Simulation summary

PET-OMat-S (machine-learned potential) predicts that Ti$_{6}$AgGa (P$\bar{6}$m2) has a formation energy of -0.1 eV/atom.

HSE06 predicts that YPt$_{4}$In (F$\bar{4}$3m) has a formation energy of -1.0 eV/atom.

SCAN gives Hf2TaCN2 (I4/mmm) a formation energy of -1.5 eV/atom.

LDA gives VNi$_{2}$Si$_{2}$ (P4/mbm) (remark: doubtful: it includes the strain energy of another functional's geometry) a formation energy of -0.5 eV/atom.

PBEsol predicts that KInSe (Cmcm) has a formation energy of -0.8 eV/atom.

LDA gives Y$_{4}$Si$_{2}$N (I4/mmm) (remark: doubtful: it includes the strain energy of another functional's geometry) a formation energy of -1.1 eV/atom.

r²SCAN+rVV10 predicts that CdMnP (P4/nmm) (remark: doubtful: it includes the strain energy of another functional's geometry) has a formation energy of -0.2 eV/atom.

LAK gives PtCuGa$_{4}$ (P4/mmm) a formation energy of -0.4 eV/atom.

HSE06 gives BiTeF (R-3m) a formation energy of -1.1 eV/atom.

vdW-DF3-opt1 predicts that Ti5WZn2 (I4/mmm) has a formation energy of -0.1 eV/atom.

PET-MAD-S 1.6 (machine-learned potential) gives Y$_{3}$ScHf$_{4}$Ag$_{4}$ (Cm) a formation energy of -0.1 eV/atom.

vdW-DF2 predicts that BaV$_{2}$PdO$_{8}$ (P$\bar{3}$) has a formation energy of -2.4 eV/atom.